## orthorhombic lead zirconate (PbZrO3) in Pbam, #55, erbium-on-lead substitution, on the 4h site with 8 O neighbours at a mean 2.73 Å
DFT-r2SCAN results
Q_Bader(Er), q = +1: 2.23 e
Q_Bader(Er), q = -1: 2.21 e

## rhombohedral lanthanum aluminate, erbium-on-lanthanum substitution
DFT-r2SCAN results
Q_Bader(Er), q = 0: 2.23 e